First-principles data

Calculations on the N_{O}–Sc_{Hf} complex in ferroelectric orthorhombic hafnium oxide (defect charge +3, O site with CN = 3, C1 point symmetry) with HSE06 at r2SCAN's lattice yield a ⟨d(N–O)⟩ over 2 O neighbors of the defect N of 1.341 Å.

Calculations on the point defect N_{O} in rhombohedral lanthanum aluminate (C1 geometry, q = +3) with HSE06 at r2SCAN's lattice yield a ⟨d(N–O)⟩ over 2 O neighbors of the defect N of 1.454 Å.